Calculated properties

At the DFT-LDA level, Cs2NaNbOH5 (#107) (remark: doubtful: the average over energy may be far from the value at the Fermi level itself, and can even change the other way) shows a density of states within about 0.2 eV of the Fermi energy of 0.493 states/eV per atom.
At the PET-OMat-S (machine-learned potential) level, ZrNbMnFe (#216) shows a minimum optical phonon frequency ω_min at the Γ point (imaginary modes negative) of 203.2 1/cm.
According to HSE06+D3(BJ), C2H8FN4O4P (Cc) (at 3 GPa) has a theoretical E_g^dir of 6.583 eV.
According to r²SCAN, Hg2PoTe (#123) (+1% uniaxial deformation along [110]) has a minimum optical phonon frequency ω_min at the Γ point (imaginary modes negative) of 18.82 1/cm.